First-principles data

Calculations on WMoSi4 (space group Cmmm) with r²SCAN yield a mean density of states in a window of roughly ±0.2 eV centred on EF of 0.069 states/eV per atom.
With MACE-MPA-0 (machine-learned potential), we obtain for HfZrNbN3 (space group Imm2) a formation enthalpy of -1.52 eV/atom.
With PBE0, we obtain for the neutral point defect V(N) (next to 4 Al) in GaAlNP (space group P3m1) ((0001) biaxial strain ε = -1% (indexed on the ordered crystal's axes), 32 atoms per cell) (remark: doubtful) a total spin moment per cell of 0.500 μB and a largest single-site spin moment (m_max) of 0.060 μB.
With GGA-PBEsol, we obtain for the (110) surface of zinc-blende SiGe (space group F-43m) (3.9 Å film, hydrogen-capped) a z_max − z_min of the non-H nuclei in the slab of 1.912 angstrom and a shortest distance between non-H atoms of 2.376 angstrom.
Calculations on a neutral Bi-on-Ga antisite in GaAlBi2 (space group P3m1) (36-atom cell, from the pure elements) with PET-OMat-S (machine-learned potential) yield a formation energy of 0.76 eV.
Calculations on MoW5CoIr (space group Pmm2) with PET-OMat-S (machine-learned potential) yield a cell volume per atom of 15.4 Å³/atom.
With GGA-PBE, we obtain for HfZr2TiSi8 (space group Cm) a mean density of states in a window of roughly ±0.4 eV centred on EF of 0.268 states/eV per atom.
Calculations on the (11-20) surface of Cd2SeTe (space group P3m1) (4.5 Å film) with revPBE yield an IP of 5.68 eV.
Calculations on the (010) surface of VPtNi (space group Imm2) (11.0 Å film) with GGA-PBE yield a mean density of states in a window of roughly ±0.2 eV centred on EF of 1.274 states/eV per atom.
With GGA-PBEsol, we obtain for a neutral La vacancy in LaNi2Si (space group R-3m) (32-atom cell) a mean density of states in a window of roughly ±0.4 eV centred on EF of 0.701 states/eV per atom.
Calculations on the point defect In(Ge) (site 2 of 2) in Ge5SiN8 (space group I-4) (1 of 10 replaced) with r²SCAN yield a unit-cell edge length a of 6.865 angstrom, a c of 6.752 angstrom, a mean dopant-site bond length (CN = 4) of 2.088 angstrom and an atomic volume change ΔΩ/Ω0 of 3.422 %.
With PBE+D3(BJ), we obtain for MoSeTe (space group P63mc) a single-crystal elastic constant C13 of 15.68 GPa, a single-crystal elastic constant C33 of 71.95 GPa, a single-crystal elastic constant C44 of 26.88 GPa and a ν_VRH of 0.193.
With GGA-PBE, we obtain for the (10-10) surface of AlCu (space group R-3m) (4.8 Å film) a mean nearest-neighbor separation of 2.494 angstrom, a film thickness t from the outermost nuclear positions of 4.099 angstrom and a shortest interatomic distance d_min of 2.486 angstrom.
Calculations on VTaC2(110) (space group P4/mmm) (6.5 Å slab) with SevenNet-0 (machine-learned potential) yield a specific surface energy of 1.49 J/m².
Calculations on Al2PAs (space group Pm) with PET-MAD-S 1.6 (machine-learned potential) yield a cell volume per atom of 21.7 Å³/atom.
With SevenNet-l3i5 (machine-learned potential), we obtain for the point defect S(N) in HfNbCN (space group P3m1) (1 of 9 replaced) an energy of substitution of 1.56 eV.
Calculations on the neutral point defect V(Sb) in K2SbNbO6 (space group Pmm2) (relative to the pure elements, supercell of 40 atoms) with PET-OMat-S (machine-learned potential) yield a formation energy of 10.65 eV.
Calculations on lithium-intercalated graphite (LiC6) with r²SCAN yield a cell volume per atom of 8.4 Å³/atom.
With PBE+D3, we obtain for a 2D sheet of BiSbS2I2 (space group Pmn21) (2 ML) (remark: doubtful) a hole effective mass (harmonic mean over directions) of 1.136 m_e.
Calculations on the neutral point defect V(Ti) in C49 titanium disilicide (supercell of 30 atoms) with revTPSS yield a mean density of states in a window of roughly ±0.4 eV centred on EF of 0.283 states/eV per atom.
With GGA-PBEsol, we obtain for LiTi2S4 (space group Fd-3m) a unit-cell edge length a of 10.04 angstrom.
Calculations on Co2Al5 (space group C2/m) with DFT-LDA yield a unit-cell edge length a of 11.64 angstrom, a b-axis length of 2.670 angstrom, a c of 6.226 angstrom, a ρ_calc of 4.545 g/cm3, a mean nearest-neighbor separation of 2.451 angstrom and an angle β between the conventional lattice vectors a and c of 107.3 deg. When Co2Al5 (P63/mmc) is measured, the density is 4.329 g/cm³ (X-ray).
Calculations on chromium tetraboride(110) (space group Immm) (7.3 Å slab) with MACE-MPA-0 (machine-learned potential) yield a specific surface energy of 2.37 J/m².
Calculations on a 2D sheet of diantimony tritelluride (space group Pnma) (3 ML) with DFT-LDA yield an IP of 4.51 eV.